Simulation summary

Task: estimate the LAK result for Cs3FeO4 (space group I4/mmm, #139) (remark: doubtful: it includes the strain energy of another functional's geometry).
Answer: formation enthalpy -1.5 eV per atom

Task: estimate the r²SCAN+rVV10 result for Pt2Cu2Ga (space group R-3m, #166).
Answer: calculated E_g 0.0 eV